Computed values

amorphous InGaZnO4 of low density (4.75 g/cm³), O atom (bonded to 2 In and 1 Ga; 3.87 Å from the defect) at an O vacancy holding one H (charge +1; as H on metal; the missing O was bonded to 2 In and 1 Ga; nearest metals Ga at 1.8 Å, In at 2.3 Å, In at 2.4 Å, Ga at 3.3 Å and Zn at 3.4 Å) by LAK on r2SCAN geometries (remark: such values missed their lab check; a learned potential made the glass) -> ¹⁷O NMR quadrupolar coupling parameter C_Q 4.57 MHz